First-principles data

Task: estimate the DFT (r2SCAN) result for rhombohedral Zn₂AgLa (R3m).
Answer: density 7.154 g/cm³, mean distance to the nearest neighbour 2.760 Å, lattice constant a 4.440 Å and mean distance from the Ag site to its 10 nearest neighbours 2.954 Å

Task: estimate the DFT (r2SCAN) result for RbSi (P-62m).
Answer: density 2.027 g/cm³, mean distance to the nearest neighbour 2.930 Å, lattice constant a 9.438 Å, lattice constant c 7.236 Å and mean distance from the Si site to its first shell of neighbours 2.121 Å

Task: estimate the DFT (r2SCAN) result for ZnPb3Te4 (R3m).
Answer: density 6.041 g/cm³, mean distance to the nearest neighbour 2.907 Å, lattice constant a 4.401 Å, lattice constant c 58.87 Å and mean distance from the Pb site to its 4 nearest neighbours 3.202 Å

Q: What does DFT (r2SCAN) give for La2CF2 (P-3m1)?
A: The density is 5.970 g/cm³, the mean distance to the nearest neighbour is 2.579 Å, the lattice constant a is 3.948 Å, the lattice constant c is 6.756 Å and the mean distance from the La site to its 7 nearest neighbours is 2.636 Å.